DFT results

A neutral antimony-site vacancy (site 1 of 3) in tetragonal Ba₂Pd₃AgSb₄ (P4̄m2, tetragonal) (30-atom cell, chemical potentials of the pure elements) was studied in r2SCAN meta-GGA, where its defect formation enthalpy ΔHf equals 1.31 eV. Within DFT-LDA, a neutral zinc-site vacancy in hexagonal ScZn₂ (P6/mmm, hexagonal) (in the scandium-rich limit, using a cell of 36 atoms) is found to have a defect formation enthalpy ΔHf of 1.25 eV. Within DFT (PBEsol), a neutral manganese-on-platinum antisite defect (4-fold site) in tetragonal Y₂MnPt₃Al₄ (P4̄m2, tetragonal) (30-atom cell, chemical potentials of the pure elements) (remark: doubtful: it relaxed to a cell whose proportions differ from the given one's by over 8%) is found to have a defect formation enthalpy ΔHf of 2.57 eV. A neutral tin-on-indium antisite defect in rhombohedral Ni₃InSnS₂ (R3̄m, rhombohedral) (28-atom cell, chemical potentials of the pure elements) was studied in PET-OMAD-S (machine-learned potential), where its defect formation enthalpy ΔHf equals 0.13 eV. Within DFT (PBEsol), a neutral tellurium-site vacancy in cubic RuSeTe (P2₁3, cubic) (24-atom cell, chemical potentials of the pure elements) is found to have a defect formation enthalpy ΔHf of 4.12 eV. A neutral O interstitial in YAu2Al2 (I4/mmm) (25-atom cell, from the pure elements) was studied in HSE06 hybrid DFT (remark: doubtful: it includes the strain energy of another functional's geometry), where its defect formation enthalpy ΔHf equals -2.33 eV. Within DFT (PBEsol), a neutral tantalum-site vacancy (next to 5 Si, 6 Ta and 4 Ti) in orthorhombic Ti₅Ta₅Si₆ (Amm2, orthorhombic) (32-atom cell, chemical potentials of the pure elements) is found to have a defect formation enthalpy ΔHf of 3.33 eV. A neutral bromine-site vacancy (site 2 of 3) in monoclinic Sr₄BiBr₅ (C2/m, monoclinic) (30-atom cell, chemical potentials of the pure elements) was studied in r2SCAN meta-GGA, where its defect formation enthalpy ΔHf equals 4.51 eV. A neutral palladium-on-germanium antisite defect in tetragonal LaPdMnGe₂ (I4̄m2, tetragonal) (25-atom cell, chemical potentials of the pure elements) was studied in r2SCAN meta-GGA, where its defect formation enthalpy ΔHf equals 0.78 eV. Within optB88-vdW, a neutral oxygen-site vacancy in cubic Sr₃AlO (Pm3̄m, cubic) (40-atom cell, chemical potentials of the pure elements) (remark: doubtful) is found to have a defect formation enthalpy ΔHf of 6.97 eV. Within PET-OMat-S (machine-learned potential), a neutral hafnium-site vacancy in rhombohedral Hf₂V₃Fe (R3̄m, rhombohedral) (24-atom cell, chemical potentials of the pure elements) is found to have a defect formation enthalpy ΔHf of 3.80 eV. A neutral sulfur-site vacancy in orthorhombic SnSCNF (Pnma, orthorhombic) (40-atom cell, chemical potentials of the pure elements) was studied in rVV10, where its defect formation enthalpy ΔHf equals 1.40 eV. A neutral sodium-site vacancy (site 1 of 2) in monoclinic Na₂CdPbO₄ (P2/m, monoclinic) (32-atom cell, chemical potentials of the pure elements) was studied in r2SCAN meta-GGA, where its defect formation enthalpy ΔHf equals 4.36 eV. A neutral Hf-on-Fe antisite (site 2 of 2) in HfFe6Ga6 (Immm) (26-atom cell, from the pure elements) was studied in DFT (PBEsol), where its defect formation enthalpy ΔHf equals 1.30 eV. A neutral ruthenium-site vacancy in filled skutterudite ThRu₄P₁₂ (34-atom cell, chemical potentials of the pure elements) was studied in GAM (remark: doubtful: it includes the strain energy of another functional's geometry), where its defect formation enthalpy ΔHf equals 5.07 eV. A neutral cadmium-site vacancy in orthorhombic Rb₂CdSn (Cmcm, orthorhombic) (32-atom cell, chemical potentials of the pure elements) was studied in r2SCAN meta-GGA, where its defect formation enthalpy ΔHf equals 1.55 eV. A neutral lanthanum-on-rhodium antisite defect in hexagonal La₂RhSi₃ (P6/mmm, hexagonal) (24-atom cell, chemical potentials of the pure elements) was studied in GAM (remark: doubtful: it includes the strain energy of another functional's geometry), where its defect formation enthalpy ΔHf equals 3.78 eV. Within PET-OMat-S (machine-learned potential), a neutral Cu vacancy in Pt2Cu2Al (R-3m) (35-atom cell, from the pure elements) is found to have a defect formation enthalpy ΔHf of 1.14 eV. A neutral Se-on-Pb antisite (site 1 of 2) in MgPb4Se5 (C2/m) (30-atom cell, from the pure elements) was studied in LAK (remark: doubtful: it includes the strain energy of another functional's geometry), where its defect formation enthalpy ΔHf equals 2.49 eV. Within HSE06 hybrid DFT, a neutral lanthanum-site vacancy in hexagonal LaIr₃Pt₂ (P6/mmm, hexagonal) (36-atom cell, chemical potentials of the pure elements) (remark: doubtful: it includes the strain energy of another functional's geometry) is found to have a defect formation enthalpy ΔHf of 7.27 eV. Within r2SCAN meta-GGA, a neutral Zr vacancy (site 1 of 3) in Zr5Ag (P4/mmm) (24-atom cell, Ag-rich) is found to have a defect formation enthalpy ΔHf of 2.28 eV. A neutral Sb vacancy (4-fold site) in La2Pd4AgSb3 (P-4m2) (30-atom cell, from the pure elements) was studied in DFT (PBEsol), where its defect formation enthalpy ΔHf equals 2.82 eV. Within MACE-MPA-0 (machine-learned potential), a neutral hafnium-on-cobalt antisite defect in tetragonal HfRh₂Co (P4/mmm, tetragonal) (32-atom cell, chemical potentials of the pure elements) is found to have a defect formation enthalpy ΔHf of -1.10 eV. Within HSE06 hybrid DFT, a neutral molybdenum-on-niobium antisite defect (site 2 of 3) in monoclinic Nb₃W₃Mo (Cm, monoclinic) (28-atom cell, chemical potentials of the pure elements) (remark: doubtful: it includes the strain energy of another functional's geometry) is found to have a defect formation enthalpy ΔHf of -0.11 eV. Within r2SCAN meta-GGA, a neutral germanium-site vacancy (4-fold site) in tetragonal TiCoGe₂ (P4/nmm, tetragonal) (32-atom cell, chemical potentials of the pure elements) is found to have a defect formation enthalpy ΔHf of 2.60 eV. A neutral iodine-site vacancy (site 1 of 2) in rhombohedral Y₇CoI₁₂ (R3̄, rhombohedral) (40-atom cell, chemical potentials of the pure elements) was studied in r2SCAN meta-GGA, where its defect formation enthalpy ΔHf equals 3.61 eV. Within DFT (PBEsol), a neutral cadmium-site vacancy (next to 1 Se and 3 Te) in monoclinic ordered Cd₀.₇₅Zn₀.₂₅Se₀.₂₅Te₀.₇₅ (Pm, monoclinic) (32-atom cell, chemical potentials of the pure elements) is found to have a defect formation enthalpy ΔHf of 2.43 eV. Within DFT (PBEsol), a neutral zinc-on-iridium antisite defect (next to 4 Cu and 8 Ir) in tetragonal Ir₂CuZn (P4mm, tetragonal) (32-atom cell, chemical potentials of the pure elements) is found to have a defect formation enthalpy ΔHf of -0.32 eV. Within r2SCAN meta-GGA, a neutral Co-on-Zn antisite in Mg2CoZn3 (R-3m) (24-atom cell, from the pure elements) (remark: doubtful) is found to have a defect formation enthalpy ΔHf of 0.03 eV. Within HSE06 hybrid DFT, a neutral oxygen interstitial defect in rhombohedral AgNiTe₂ (R3̄m, rhombohedral) (28-atom cell, chemical potentials of the pure elements) (remark: doubtful: it includes the strain energy of another functional's geometry) is found to have a defect formation enthalpy ΔHf of -0.48 eV. Within DFT (PBEsol), a neutral aluminum-site vacancy in rhombohedral Ca₂RhAl₃ (R3̄m, rhombohedral) (24-atom cell, chemical potentials of the pure elements) is found to have a defect formation enthalpy ΔHf of 1.73 eV. A neutral indium-on-aluminum antisite defect (site 2 of 2) in monoclinic ordered In₀.₆₂₅Al₀.₃₇₅N (Pm, monoclinic) (32-atom cell, chemical potentials of the pure elements) was studied in DFT (PBEsol), where its defect formation enthalpy ΔHf equals 3.21 eV.